Experiment gives Cu (Fm-3m) a shear modulus of 48 GPa (polycrystal, 293 K), a Young's modulus of 130 GPa (fcc), a C11 of 168 GPa (single crystal, 300 K) and a C12 of 121.4 GPa (A1, single crystal, 298 K, adiabatic). Calculations on face-centered cubic copper with GGA-PBE yield an average DOS within approximately ±0.2 eV of the Fermi level of 0.304 states/eV per atom, a mean Fermi speed of 10.91 10⁵ m/s, a GH of 50.55 GPa, an aggregate Young's modulus Y (VRH) of 135.3 GPa, a second-order elastic constant C11 of 174.4 GPa and a second-order elastic constant C12 of 122.0 GPa.
Calculations on L12 Pt3In with GGA-PBEsol yield a DOS at EF of 0.810 states/eV per atom and a mean Fermi speed of 3.867 10⁵ m/s.